Computed values

Pd (111)/Nb3Pt (111) interface by r2SCAN+rVV10 → work of separation 4.73 J/m², shortest distance across 2.51 Å, contact potential 1.42 eV